compound  symmetry  functional  result
copper tantalum telluride  P$\bar{4}$3m  r²SCAN+rVV10  lowest optical vibration at Γ 64 cm⁻¹; highest vibration at Γ, with the longitudinal shift 228 cm⁻¹
BiSbSeS$_2$  R3m  r²SCAN+rVV10  lowest optical vibration at Γ 47 cm⁻¹; highest vibration at Γ, with the longitudinal shift 269 cm⁻¹; mean frequency of the polar vibrations 68 cm⁻¹